GGA-PBE gives a 2D form of Br<sub>2</sub>Mn an ionization energy of 6.02 eV. DFT-LDA predicts that a neutral vacant aluminum site (site 2 of 2) in Al<sub>2</sub>As<sub>3</sub>In in P3m1 (calculated in a cell of 24 atoms) has a mean outward displacement of first-shell atoms from the defect site of -0.542 angstrom and a largest displacement magnitude among host-lattice atoms of 2.047 angstrom.